First-principles data

PBEsol predicts that Be-doped m-Hf0.5Zr0.5O2 (P21/c), 3.12 cat% Be, with 1.56% compensating O vacancies (0 GPa, Zr16Hf15BeO63 quasirandom supercell, single configuration) (remark: not checked against measurements) has a shortest pseudocubic lattice parameter of 5.106 Å, an intermediate pseudocubic lattice parameter of 5.185 Å and a largest pseudocubic lattice parameter of 5.290 Å. LAK on r²SCAN geometries gives a Ga atom (bonded to 4 O at 1.82 to 1.86 Å) in amorphous mixed oxide of indium, gallium and zinc in the atomic proportions 5:1:3 (defect-free, melt-quenched sample 3) (remark: such values missed their lab check; a learned potential made the glass) a ⁷¹Ga quadrupole coupling C_Q (eQV_zz/h) of -11.2 MHz.